Simulation summary

hexagonal Li3P (P63/mmc), (11-20) surface, 8.5 Å film by PBE+D3 → electron affinity (EA) 3.1 eV